Simulation summary

Calculations on ZrTa5Nb4 in P4/mmm with r2SCAN meta-GGA yield a mean Bader charge (Zr) of 0.87 e, a mean Bader charge (Ta) of -0.24 e and a mean Bader charge (Nb) of 0.08 e. With r2SCAN meta-GGA, we obtain for Zr3MoMn8 in P1 a bulk modulus of 88 GPa.